Calculated properties

NbMn3Pd12 (P4/mmm), (101) surface, slab: large; r²SCAN; adsorption energy E_ads of C at the r2SCAN level 3.222 eV; E_ads of CH3 (r2SCAN) 0.79 eV; ΔE(C*) − ΔE(CH3*) computed with r2SCAN 2.43 eV
CoNiSi (Pnma), (210) surface; r²SCAN; adsorption energy E_ads of C at the r2SCAN level 2.436 eV; E_ads of CH3 (r2SCAN) 0.56 eV; ΔE(C*) − ΔE(CH3*) computed with r2SCAN 1.87 eV
Heusler MnCo2Si, (110) surface; r²SCAN; adsorption energy E_ads of C at the r2SCAN level 1.749 eV; E_ads of CH3 (r2SCAN) 0.21 eV; ΔE(C*) − ΔE(CH3*) computed with r2SCAN 1.54 eV
Ni2Fe5 (I4/mmm), (110) surface, slab: large; r²SCAN; adsorption energy E_ads of C at the r2SCAN level 1.53 eV; adsorption energy E_ads of O at the r2SCAN level -1.17 eV; E_ads(C) − E_ads(O) (r2SCAN) 2.70 eV
In2Pd5Tb (I4/mmm), (114) surface; r²SCAN; adsorption energy E_ads of C at the r2SCAN level 2.725 eV; E_ads of CH3 (r2SCAN) 0.50 eV; ΔE(C*) − ΔE(CH3*) computed with r2SCAN 2.22 eV
In5IrCa (P4/mmm), (001) surface, slab: large; r²SCAN; adsorption energy E_ads of C at the r2SCAN level 3.36 eV; E_ads of CH3 (r2SCAN) 0.83 eV; ΔE(C*) − ΔE(CH3*) computed with r2SCAN 2.53 eV
NiMnSi (Pnma), (101) surface, slab: large; r²SCAN; adsorption energy E_ads of C at the r2SCAN level 2.78 eV; adsorption energy E_ads of O at the r2SCAN level -0.37 eV; E_ads(C) − E_ads(O) (r2SCAN) 3.145 eV
PdNdAs (P6_3/mmc), (10-10) surface, slab: large; r²SCAN; adsorption energy E_ads of C at the r2SCAN level 3.202 eV